First-principles data

HSE06 run on IGZO [P2/m], Li_Zn-Li_Zn complex, ordered cations, spin moment of 0 μB in the 0 charge state and 1 μB in the -1 charge state, with the -1 state in a metastable geometry (remark: one vibration describes it poorly; such values missed their lab check) finished: effective phonon energy (charge 0, along the 0/-1 configuration coordinate) = 76 meV, effective phonon energy (charge -1, along the 0/-1 configuration coordinate) = 43 meV
RPBE//rev-vdW-DF2 run on the reaction RuCl4* + Si* → RuCl3* + SiCl* on Ru(0001) precovered with 11.8 Si per nm², 1.02 nm² cell (remark: the layer has a lower arrangement that the search missed; the barrier may be too high, as the path starts above the reactants' lowest state; the surface itself rearranges; a lower path, on which other bonds change too, may exist; only an estimate, as no saddle converged) finished: energy of the transition state less that on the clean surface, both relative to the gas = 1.02 eV
r2SCAN run on O at an interstitial site in amorphous In-Ga oxide (In:Ga = 1:5 at. ratio), site-averaged value (remark: a learned potential made the glass; not checked against measurements; a lower hop is often missed) finished: lowest single-hop barrier (charge -2, the spare oxide ion moves on) = 0.84 eV
RPBE-D3//r2SCAN+rVV10 run on SiMe4 adsorbed on a free monolayer of WS2, intact molecule, surface coverage 0.72 nm^-2 (remark: not checked against measurements) finished: adsorption energy (negative if bound) = -0.44 eV
optB88-vdW//rev-vdW-DF2 run on the reaction Co(iPr-dad)2* → Co(CH3CH(CH3)NCHCNCH(CH3)CH3)(iPr-dad)* + H* on Co/Si-terminated CoSi(100) precovered with 14.1 Si per nm², 1.56 nm² cell, iPr-dad: 1,4-diisopropyl-1,4-diazabutadiene (remark: the same calculation in rev-vdW-DF2 missed its lab check on clean surfaces' barriers; the surface itself rearranges) finished: activation barrier from the adsorbed reactant = 1.05 eV, energy of the transition state relative to the gas-phase reactant = -0.98 eV, energy of the transition state less that on the clean surface, both relative to the gas = 0.46 eV
PBEsol ΔSCF on HSE06 geometries run on Al0.25Ga0.75N capped with Si3N4 on its polar surfaces, Al atom (bonded to 3 N at 1.89 to 1.95 Å; 1.8 Å from the defect's centre; 5.8 Å into the Al0.25Ga0.75N from the interface at the metal face (0001) of Al0.25Ga0.75N) at an N vacancy (charge 0; spin moment 1 μB; 5.8 Å into the Al0.25Ga0.75N from the interface at the N face (000-1) of Al0.25Ga0.75N) in a stack (remark: atoms' shifts narrowly missed their lab check; one small model of the interface; the mean of any spin-split line; the frozen core made Al's shifts 12% off in test molecules) finished: core-level Al 2p binding-energy shift (relative to the same atom without the defect) = 0.02 eV
r2SCAN+rVV10 run on wurtzite ZnS containing 41.7 at.% cadmium relative to total cations, fully relaxed, one Zn28Cd20S48 SQS, uniform switching through the layered hexagonal (P6_3/mmc) structure finished: volume per cation site (at the transition state) = 42.55 Å³, c/a ratio (at the transition state) = 1.400, calculated band gap (at the transition state) = 1.85 eV
HSE06 run on Al3GaP4 [P-43m], point defect Cu_Ga, chemically ordered alloy (remark: this method missed its lab check) finished: lowest stable charge = -2 e